Computed values

With PBEsol+SOC, we obtain for cubic Ru3Rh (space group Pm-3m, cubic) (+3% biaxial strain parallel to (110)) a density of electronic states g(E) within roughly 0.2 eV on either side of the Fermi level of 1.036 states/eV per atom and an average Fermi velocity of 5.681 10⁵ m/s.
Calculations on cubic NiCu3 (space group Fm-3m, cubic) with DFT-LDA yield a density of electronic states g(E) within roughly 0.2 eV on either side of the Fermi level of 0.395 states/eV per atom and an average Fermi velocity of 6.042 10⁵ m/s.
With revPBE, we obtain for rock salt InTe (-1% biaxial strain parallel to (001)) a density of electronic states g(E) within roughly 0.2 eV on either side of the Fermi level of 0.423 states/eV per atom.
With PBE+D2, we obtain for hexagonal Cr4AlSnC2 (space group P-6m2, hexagonal) (-2.4% biaxial strain parallel to (0001)) a theoretical energy gap of 0.0 eV.